Computed values

1. rock-salt CaSe, +3% uniaxial strain along [001]: HSE06 calculated smallest direct gap 3.978 eV [measured: unstrained CaSe (NaCl structure, Fm-3m): smallest direct gap = 4.9 eV (2 K, at X)]
2. AlScN2 in P-4m2, +2% biaxial strain in the (001) plane, other dimensions held: PBEsol calculated smallest direct gap 2.824 eV
3. zinc-blende AlP, +2% uniaxial strain along [111]: PBEsol calculated smallest direct gap 2.914 eV [measured: unstrained AlP (cubic, F-43m): smallest direct gap = 3.6 eV (4.2 K, at Γ point)]
4. alpha-CsCl in Pm-3m: GW (G₀W₀@PBE) calculated smallest direct gap 7.869 eV [measured: band gap = 8.1 eV]
5. Cs2SiF6 in Fm-3m: HSE06@PBE calculated smallest direct gap 9.412 eV
6. cubic perovskite KMgF3 in Pm-3m, on the lattice of RbMgF3: GW (G₀W₀@PBEsol) calculated smallest direct gap 11.31 eV
7. CdCaC2O6 in R-3: HSE06@PBE calculated smallest direct gap 6.353 eV
8. PbF2 in Fm-3m, at 10 GPa: r2SCAN calculated smallest direct gap 4.943 eV [measured: PbF2 (cubic, Fm-3m) at ambient pressure: band gap = 5.0 eV]
9. sphalerite-type CdTe, +1.2% biaxial strain in the (001) plane: PBE calculated smallest direct gap 0.483 eV [measured: unstrained CdTe (F-43m): band gap = 1.5 eV (bulk)]
10. C in Fd-3m, +1% biaxial strain in the (001) plane: LDA calculated smallest direct gap 5.354 eV [measured: unstrained C (diamond, Fd-3m): smallest direct gap = 7.0 eV (approximate, optical spectrum threshold)]
11. Al3InSb4 in P-43m: GW (G₀W₀@PBE) calculated smallest direct gap 1.417 eV
12. cubic BiLi3 in Fm-3m: HSE06 calculated smallest direct gap 1.655 eV